First-principles data

PBEsol ΔSCF on r²SCAN+rVV10 geometries gives a surface Ir atom (bonded to 9 Ir, and to Se of the adsorbate; 0.1 Å above the adsorbate-free surface's top heavy atom; one of 2 alike) beside reacted H2Se (split into Se (on Ir) and 2 × H (on Ir)) on bare (111)-oriented iridium surface (areal coverage of 0.98 per square nanometer) (remark: its lab check passed, but had no case like this; other products may be lower) an Ir 4f7/2 binding energy (referenced to the Fermi level, calibrated to one measured line) of 60.53 eV and an iridium 4f7/2 core-electron binding energy shift (ΔCEBE) from the same level in the substrate of -0.28 eV.